Computed values

a rearranged form of amorphous InGaZnO4 with OH, after replacing 5.2 OH per nm² by Br, 1.16 nm² cell; HSE06//r²SCAN+rVV10 (remark: a rebuilt layer, which a real surface needn't reach; one patch of a glass that a learned potential made); highest occupied level of the slab's upper half (relative to vacuum) -7.77 eV; lowest unoccupied level of the slab's upper half (relative to vacuum) -4.85 eV
AlN(10-10), with one F on each top Al and one H on each top N, after replacing 3.2 N per nm² by 3 F each, cell area 0.93 nm²; r²SCAN+rVV10 (remark: a rebuilt layer, which a real surface needn't reach); highest occupied level of the slab's upper half (relative to vacuum) -9.00 eV; lowest unoccupied level of the slab's upper half (relative to vacuum) -4.56 eV
a-Si₃N₄ with mixed NH₂/NH termination (restructured, 0.9 NH₂ groups/nm² exchanged for Br), cell area 1.16 nm²; r²SCAN+rVV10 (remark: one patch of a glass that a learned potential made); highest occupied level of the slab's upper half (relative to vacuum) -5.40 eV; lowest unoccupied level of the slab's upper half (relative to vacuum) -1.10 eV
low-quartz SiO₂(0001), initially bare with surface Si-O-Si linkages, after 2.8 O per square nanometer are each substituted with 2 Cl, cell area 1.44 nm²; HSE06//r²SCAN+rVV10 (remark: a rebuilt layer, which a real surface needn't reach); highest occupied level of the slab's upper half (relative to vacuum) -8.93 eV; lowest unoccupied level of the slab's upper half (relative to vacuum) -1.49 eV
F-substituted a-Al₂O₃ (initially bare, 7.2 O nm⁻² replaced, 2 F for each), cell area 1.11 nm²; r²SCAN+rVV10 (remark: a rebuilt layer, which a real surface needn't reach; one patch of a glass that a learned potential made; the slab may be too thin); highest occupied level of the slab's upper half (relative to vacuum) -8.60 eV; lowest unoccupied level of the slab's upper half (relative to vacuum) -3.77 eV
S-substituted monoclinic HfO₂(1̄11) (5.3 O/nm² replaced, initially bare surface), cell area 1.31 nm²; HSE06//r²SCAN+rVV10; highest occupied level of the slab's upper half (relative to vacuum) -6.94 eV; lowest unoccupied level of the slab's upper half (relative to vacuum) -3.56 eV
initially bare anatase TiO2(101), after replacing 7.8 O per nm² by S, cell area 1.16 nm²; HSE06//r²SCAN+rVV10; highest occupied level of the slab's upper half (relative to vacuum) -6.93 eV; lowest unoccupied level of the slab's upper half (relative to vacuum) -5.41 eV
Si(110), with one H on each top Si atom, after adsorbing 0.8 HF per nm², 1.25 nm² cell; r²SCAN+rVV10 (remark: a rebuilt layer, which a real surface needn't reach; this method missed its lab check on level shifts); highest occupied level of the slab's upper half (relative to vacuum) -5.14 eV; lowest unoccupied level of the slab's upper half (relative to vacuum) -3.88 eV